Simulation summary

r²SCAN predicts that a neutral zirconium vacancy in Zr3Si3N8 (R3) (28 atoms per supercell, pure elements as reference) (remark: doubtful: it includes the strain energy of another functional's geometry) has a formation energy of 11.1 eV.